Ca<sub>2</sub>BN (space group C2/m, #12), neutral Ca vacancy defect (3-fold site), 24-atom host supercell, chemical potentials taken from the elemental phases
functional: MS0
remark: doubtful: it includes the strain energy of another functional's geometry
formation energy E<sub>f</sub>: 2.3 eV

SrMnTeO<sub>6</sub> (space group P312, #149), neutral interstitial O, 27-atom host supercell, chemical potentials taken from the elemental phases
functional: HSE06 hybrid DFT
formation energy E<sub>f</sub>: 2.1 eV

Fe3PtPd2 (space group Cmmm), neutral Pt vacancy, 36-atom cell, from the pure elements
functional: optPBE-vdW
remark: doubtful: it includes the strain energy of another functional's geometry
formation energy E<sub>f</sub>: 1.9 eV

La3PdAl3Si2 (space group P31m), neutral Si-on-Al antisite, 27-atom cell, from the pure elements
functional: r2SCAN meta-GGA
formation energy E<sub>f</sub>: 0.2 eV

HfZrPtTe6 (space group P3m1), neutral Zr vacancy, 36-atom cell, from the pure elements
functional: r2SCAN meta-GGA
remark: doubtful: it includes the strain energy of another functional's geometry
formation energy E<sub>f</sub>: 4.8 eV

ZrNb<sub>2</sub>P (space group Cmcm, #63), neutral antisite Zr on the Nb sublattice, 24-atom host supercell, chemical potentials taken from the elemental phases
functional: DFT (PBEsol)
formation energy E<sub>f</sub>: 0.1 eV

Ba<sub>2</sub>SnBi<sub>2</sub> (space group P4/mbm, #127), neutral Sn vacancy defect, 30-atom host supercell, chemical potentials taken from the elemental phases
functional: BEEF-vdW
remark: doubtful: it includes the strain energy of another functional's geometry
formation energy E<sub>f</sub>: 0.3 eV

Sn<sub>3</sub>Ge<sub>4</sub>S<sub>3</sub>Te<sub>4</sub> (space group Cm, #8), neutral S vacancy defect (site 1 of 3), 42-atom host supercell, chemical potentials taken from the elemental phases
functional: PET-OMat-S (machine-learned potential)
formation energy E<sub>f</sub>: 1.8 eV